When a surface Ru atom (bonded to H and 9 Ru; 1.2 Å below the adsorbate-free surface's top heavy atom) beside intact adsorbed GaMe3 on Ru(0001) slab with an ordered (2×2) overlayer of O adatoms in threefold hcp positions (¼ monolayer) (θ = 0.99 nm⁻²) is calculated with r2SCAN+rVV10 (remark: at best metastable, as a reacted form is lower), the Ru–H bond length is 2.00 Å, the smallest bonded Ru–Ru distance is 2.58 Å and the max. Ru-Ru bond distance is 2.72 Å.